When oxygen vacancy, amorphous InGaZnO4, 3 K/ps cooling (168-atom sample no. 8) is calculated with DD-PBE0 (remark: a learned potential made the glass; not checked against measurements; corrected for the glass's own relaxation), the (+2/0) charge transition level below the conduction band minimum, between the most stable site of each charge state is 0.15 eV.